Calculated properties

| Crystal | Space group | Theory | Remark | Energy relative to the P-4m2 structure [meV/atom] |
|---|---|---|---|---|
| ZnBeTe₂ | I4̄2d, No. 122 | PBE0 | doubtful: it includes the strain energy of another functional's geometry | -12.14 |